Simulation summary

| compound | space group | functional | bulk modulus B [GPa] |
|---|---|---|---|
| ZrAgGa | I4mm, #107 | PBEsol | 117 |
| Sr2Pd3In | R-3m | HSE06 | 68 |
| FeCoSn3Si | C2 | PBEsol | 120 |
| Pb$_2$Sn$_2$HgSe$_5$ | Cm, #8 | PBEsol | 43 |
| LaCoNiGa$_5$ | Imm2, #44 | PBEsol | 101 |
| Cd4TeSe3 | P-43m | PBEsol | 49 |
| RuRh$_3$Al$_4$ | P4/mmm, #123 | PET-OMAD-S (machine-learned potential) | 193 |
| CaPdGa$_2$Pb | I4mm, #107 | HSE06 | 61 |